Formula	System	Theory	Remark	ΔE<sub>seg</sub> from a substitutional site in bulk HfO<sub>2</sub> (negative = attractive) [eV]
F_O at the (101) twin boundary in monoclinic HfO<sub>2</sub>	substituting for O 3.1 Å from the boundary plane, charge state +1, 1 solute per 0.82 nm²	DFT-r2SCAN	not checked against measurements; no finite-size charge correction	-0.07